Mg4SnSi3N8 (P3m1) by GGA-PBE (remark: doubtful) -> orientationally averaged effective hole mass (harmonic average) 0.877 m_0
alpha-PtO2 (P-3m1), sheet, 4 layers by r2SCAN meta-GGA -> orientationally averaged effective hole mass (harmonic average) 1.989 m_0